{"compound": "gaseous [Zn(NHtBu)2]2", "method": "PBE0-D3(BJ)", "r_min(Zn–N), centre to ligand [angstrom]": 1.831, "d_max(Zn-N), center to ligand [angstrom]": 2.012, "intrinsic atomic orbital (IAO) charge of the central Zn atom [e]": 1.37, "Q_Bader of the central Zn [e]": 1.10, "spacing between the two central atoms [angstrom]": 2.788}
{"compound": "gaseous Zn(guan)2", "system": "guan: N,N'-diisopropyl-2-dimethylamidoguanidinato", "method": "PBE0-D3(BJ)", "r_min(Zn–N), centre to ligand [angstrom]": 2.019, "d_max(Zn-N), center to ligand [angstrom]": 2.023, "intrinsic atomic orbital (IAO) charge of the central Zn atom [e]": 1.42, "Q_Bader of the central Zn [e]": 1.18}